DFT results

At the B2GP-PLYP-D3(BJ)//ωB97X-D3(BJ) level, gas-phase InI homolysis to In and I (remark: not checked against measurements) shows a bond dissociation energy D_0 of 3.32 eV.
According to PBE0-D3(BJ)//ωB97X-D3(BJ), the gas-phase dissociation PbOF2 → PbOF + F (remark: not checked against measurements) has a bond dissociation energy D_0 of 2.09 eV.
According to r2SCAN-D4//ωB97X-D3(BJ), the reaction C2F5Br(g) → C2F5(g) + Br(g) (parent molecule: bromopentafluoroethane) (remark: not checked against measurements) has a bond dissociation energy D_0 of 2.83 eV.
At the CCSD(T)//ωB97X-D3(BJ) level, the gas-phase dissociation MoBr(CO)3 → Mo(CO)3 + Br (remark: not checked against measurements) shows a bond dissociation energy D_0 of 3.02 eV.
According to r2SCAN-D4//ωB97X-D3(BJ), the gas-phase dissociation RhMe2 → RhMe + CH3 (remark: not checked against measurements; a ground state's spin is unsure) has a bond dissociation energy D_0 of 2.36 eV.
At the ωB97M-V//ωB97X-D3(BJ) level, the reaction ZnClI(g) → ZnCl(g) + I(g) (remark: not checked against measurements) shows a bond dissociation energy D_0 of 3.19 eV.
According to r2SCAN-D4//ωB97X-D3(BJ), the gas-phase dissociation RhCp(CO)(OH2) → RhCp(CO) + H2O (remark: not checked against measurements; a ground state's spin is unsure) has a bond dissociation energy D_0 of 0.83 eV.
At the B2GP-PLYP-D3(BJ)//ωB97X-D3(BJ) level, the gas-phase dissociation InH3(py) → InH2(py) + H (py: pyridine) (remark: not checked against measurements) shows a bond dissociation energy D_0 of 3.07 eV.
According to r2SCAN-D4//ωB97X-D3(BJ), the gas-phase dissociation TiCl(NMe2)2 → TiCl(NMe2) + NMe2 (remark: not checked against measurements) has a bond dissociation energy D_0 of 3.44 eV.
According to B2GP-PLYP-D3(BJ)//ωB97X-D3(BJ), the reaction RhF3(g) → RhF2(g) + F(g) (remark: not checked against measurements) has a bond dissociation energy D_0 of 2.46 eV.
At the CCSD(T)//ωB97X-D3(BJ) level, the gas-phase dissociation 4-MeC6H4NH2 → C7H7 (SMILES Cc1cc[c]cc1) + NH2 (parent molecule: 4-methylaniline) (remark: not checked against measurements) shows a bond dissociation energy D_0 of 4.40 eV.
According to B2GP-PLYP-D3(BJ)//ωB97X-D3(BJ), the gas-phase dissociation SnCl4(OMe2) → SnCl4 + Me2O (remark: not checked against measurements) has a bond dissociation energy D_0 of 0.41 eV.
At the r2SCAN-D4//ωB97X-D3(BJ) level, the gas-phase dissociation PdCp(allyl) → Pd(allyl) + Cp (remark: not checked against measurements) shows a bond dissociation energy D_0 of 3.25 eV.
According to B2GP-PLYP-D3(BJ)//ωB97X-D3(BJ), the gas-phase dissociation TiF4(NCMe) → TiF4 + MeCN (NCMe: acetonitrile) (remark: not checked against measurements) has a bond dissociation energy D_0 of 0.55 eV.
At the r2SCAN-D4//ωB97X-D3(BJ) level, the gas-phase dissociation TiCp2Me2 → TiCpMe2 + Cp (remark: not checked against measurements) shows a bond dissociation energy D_0 of 3.19 eV.
At the PBE0-D3(BJ)//ωB97X-D3(BJ) level, the gas-phase dissociation RuCp2 → RuCp + Cp (remark: not checked against measurements) shows a bond dissociation energy D_0 of 5.85 eV.
According to PBE0-D3(BJ)//ωB97X-D3(BJ), the gas-phase dissociation MoCl4(OMe) → MoCl4 + OCH3 (remark: not checked against measurements) has a bond dissociation energy D_0 of 2.11 eV.
According to B2GP-PLYP-D3(BJ)//ωB97X-D3(BJ), the reaction ZrF3Cl(g) → ZrF3(g) + Cl(g) (remark: not checked against measurements) has a bond dissociation energy D_0 of 5.10 eV.
According to B2GP-PLYP-D3(BJ)//ωB97X-D3(BJ), the reaction SbFCl(g) → SbCl(g) + F(g) (remark: not checked against measurements) has a bond dissociation energy D_0 of 4.32 eV.
At the B2GP-PLYP-D3(BJ)//ωB97X-D3(BJ) level, the reaction MnCl(CO)3(g) → Mn(CO)3(g) + Cl(g) (remark: not checked against measurements; spin-contaminated) shows a bond dissociation energy D_0 of 4.95 eV.
At the PBE0-D3(BJ)//ωB97X-D3(BJ) level, the gas-phase dissociation SnF2Br2 → SnFBr2 + F (remark: not checked against measurements) shows a bond dissociation energy D_0 of 4.38 eV.
At the CCSD(T)//ωB97X-D3(BJ) level, the dissociation of gaseous Mo(O2CH) into Mo and O2CH (remark: not checked against measurements) shows a bond dissociation energy D_0 of 3.81 eV.
At the PBE0-D3(BJ)//ωB97X-D3(BJ) level, the gas-phase dissociation SbFBr2 → SbBr2 + F (remark: not checked against measurements) shows a bond dissociation energy D_0 of 4.39 eV.
According to r2SCAN-D4//ωB97X-D3(BJ), the reaction LuH3(g) → LuH2(g) + H(g) (remark: not checked against measurements) has a bond dissociation energy D_0 of 2.96 eV.